HSE06 gives the (011) surface of Sn2MgF6 (space group P21/c, No. 14) (F termination above Sn, from the bulk band edges) an IP of 7.8 eV.
r²SCAN gives the (101) surface of perovskite SrTaO2N (space group I4/mcm) (ending in half a plane of SrN over O) a calculated band gap at the surface of 1.20 eV.
r²SCAN gives the (110) surface of Sn2TiO4 (space group P42/mbc, No. 135) (Sn termination above O, from the bulk band edges) an IP of 4.7 eV.
r²SCAN predicts that the (110) surface of AuCu3-type Sn3Y (space group Pm-3m, No. 221) (YSn termination above 2 Sn and, on the other side, 2 Sn termination above YSn) has a mean E_surf of 0.57 J/m^2 and a mean tensile surface stress τ (in-plane average) of 1.4 N/m.
r²SCAN predicts that the (10-11) surface of MgSc2O (space group R-3m, No. 166) (half a plane of Mg termination above Sc) has a surface relaxation Δz of the outer Mg atoms (relative to the slab center, outward positive) of -0.07 Å.
r²SCAN+rVV10 with HSE06 band edges predicts that a rhenium dopant on a tungsten site in ordered W0.875Mo0.125Se2 (space group P-6m2, No. 187) (3k site at (0.83, 0.17, 0.5)) has a zero-phonon line for hole capture in charge state 0 of 0.94 eV, a Franck–Condon shift for hole capture at charge 0 of 0.21 eV, a mean energy of the phonons coupled to hole capture by a centre of charge 0 of 18 meV, a lower bound to the Huang-Rhys S factor for hole capture at a centre in charge state 0 of 11.8, a classical barrier height Eb for nonradiative h⁺ capture at q = 0 of 0.62 eV and a free-to-bound emission peak (radiative hole capture, initial q = 0) of 0.73 eV.
r²SCAN gives the (210) surface of CoMnP (space group Pnma, No. 62) (P termination above Mn) a surface relaxation Δz of the outer P atoms (relative to the slab center, outward positive) of 0.07 Å.
r²SCAN with HSE06 band edges predicts that a sulfur vacancy in La2SrS2F4 (space group I4/mmm, No. 139) (remark: further charges may be stable) has a spectral width of the emission at T = 300 K (h⁺ capture, initial q = +1) of 0.45 eV.